The reaction Si-CH3 + NH3 → Si-NH2 + CH4 of one molecule with one Si-CH3 bond in hydrogenated amorphous SiC with 42 atomic percent hydrogen (simulated as Si40C44H60) (at one 1.88 Å bond picked as typical, with the attacked Si bonded to 4 C, and the leaving C to 3 H and 1 Si at angles of 106°, 108° and 120° to the bond, with the molecule beside it, before it reacts) was studied in r2SCAN+rVV10 (remark: the glass is a bond-switching model), where its distance from the attacked Si to the leaving C equals 1.89 Å, its distance from the attacked Si to the molecule's N equals 3.80 Å, its distance from the molecule's N to the transferred H equals 1.02 Å and its distance from the leaving C to the transferred H equals 3.83 Å.
The reaction Si-C + H2 → Si-H + H-C of one molecule with one Si-C bond in Si42C10O64 model of amorphous silicon oxycarbide containing 9 at.% carbon and no hydrogen (at one 1.89 Å bond picked as typical, with the attacked Si bonded to 2 O and 2 C, and the leaving C to 4 Si at angles of 84°, 103° and 112° to the bond, in the product) was studied in r2SCAN+rVV10 (remark: the glass is a bond-switching model), where its distance from the attacked Si to the leaving C equals 2.87 Å, its distance from the attacked Si to the molecule's attacking H equals 1.46 Å, its distance from the molecule's attacking H to the transferred H equals 3.34 Å and its distance from the leaving C to the transferred H equals 1.11 Å.
The reaction Si-C + NH3 → Si-NH2 + H-C of one molecule with one Si-C bond in hydrogenated amorphous silicon carbon nitride (SiCN:H) with 39 at.% H (model composition Si36N22C28H54) (product geometry after breaking one typical 1.9 Å bond that joined the target Si (neighbors: 1 N, 3 C) to the leaving C (neighbors: 1 H, 3 Si, angles to this bond 104°, 110° and 121°)) was studied in r2SCAN+rVV10 (remark: the glass is a bond-switching model), where its distance from the attacked Si to the leaving C equals 2.78 Å, its distance from the attacked Si to the molecule's N equals 1.73 Å, its distance from the molecule's N to the transferred H equals 2.63 Å and its distance from the leaving C to the transferred H equals 1.10 Å.
The reaction Si-C + H2O → Si-OH + H-C of one molecule with one Si-C bond in hydrogenated amorphous silicon carbon nitride (SiCN:H) with 21 at.% H (model composition Si46N32C26H28) (at one 1.92 Å bond picked for a low transition state, with the attacked Si bonded to 1 H, 1 N and 2 C, and the leaving C to 1 H and 3 Si at angles of 97°, 112° and 133° to the bond, in the product) was studied in r2SCAN+rVV10 (remark: the glass is a bond-switching model), where its distance from the attacked Si to the leaving C equals 3.24 Å, its distance from the attacked Si to the molecule's O equals 1.63 Å, its distance from the molecule's O to the transferred H equals 2.03 Å and its distance from the leaving C to the transferred H equals 1.09 Å.